First-principles data

[r²SCAN] a-InGaZnO4 model prepared by cooling at 270 K/ps, O atom (bonded to 1 In, 2 Ga and 1 Zn; 2.89 Å from the defect) at interstitial H (charge -1; as H on metal; nearest metals Zn at 1.7 Å, In at 1.9 Å, Zn at 2.6 Å, Ga at 2.8 Å and Ga at 3.0 Å) (remark: not checked against measurements; a learned potential made the glass; usually not the lowest form at this charge; without the cell's charged background, about 0.2 eV higher per unit of positive charge; with the core hole its sign may differ): initial-state O 1s core-level binding energy shift relative to the O average in the defect-free film = 0.47 eV, initial-state O 1s core-level binding energy shift relative to the same atom in the defect-free structure = -0.13 eV